DFT results

Si–CH2–Si dimer capped with H3CO on the left and F on the right and strained by +1.5%; DFT (PBE); destabilization energy from strain and crowding: 0.30 eV per dimer
C-face 3C-SiC(111) with 1/3 ML each of CN, F and P under +2.5% strain; DFT (PBEsol) (remark: counted from the hydrogen-terminated face); induced surface stress: -4.88 N/m
Ca in 700 nm of Ga14In22N36, doped to 2.5e17 cm⁻³; HSE06 multiphonon and radiative capture in SRH statistics; log10 of the Shockley–Read–Hall lifetime: -9.31 s
FeIBr in P2221; r2SCAN+rVV10; magnetization M: 0.00 Bohr magnetons per atom
RbBiCl4 in P2/c; r2SCAN+rVV10; mean atomic volume: 32.1 Å^3/atom
CaCo2O4 in Pmmn; r2SCAN meta-GGA; mean atomic volume: 10.6 Å^3/atom
O3-ScNaO2; r2SCAN meta-GGA; optical dielectric constant calculated with r2SCAN: 3.56
hafnium nitride chloride in R-3m; r2SCAN+D4; magnetization M: 0.00 Bohr magnetons per atom
3C-SiC, doped with 10^19 cm⁻³ Al, grown at 1800 °C with anion share 0.5 and 10^−1 bar of hydrogen, annealed at 1200 °C; HSE06 defect energies in mass action (remark: hydrogen from H2 or its compound with the anion, whichever gives it the lower chemical potential; in holes, at the solubility limit); log10 doping limit (cm⁻³): 19.73
BeCa2F6 in C2/c; r2SCAN meta-GGA; optical dielectric constant calculated with r2SCAN: 2.18
DyCuSi in P63/mmc, interstitial H; r2SCAN meta-GGA (remark: 4f moments left out); interstitial hydrogen binding energy: 0.19 eV; relaxation volume of one H interstitial: 2.7 Å³; change in total magnetic moment of the cell on adding one H atom: 0.00 μB
ZnTe, doped with 10^17.9 cm⁻³ As, grown at 700 °C with anion share 0.5; r2SCAN; log10 p (cm^-3): 17.89; acceptor level above the valence band maximum: 0.0447 eV; supersaturation Δμ: -0.724 eV